{"formula": "a Ge dangling bond (backed by three Si) near the interface of SiO2 on relaxed Si0.75Ge0.25(001)", "case": "0.6 Å into the Si0.75Ge0.25 from interface 2", "xc": "HSE06", "remark": "one site in one model; this method missed its lab check", "isotropic part of the 73Ge hyperfine tensor at the atom with the largest spin, charge state 0 [MHz]": -156.3}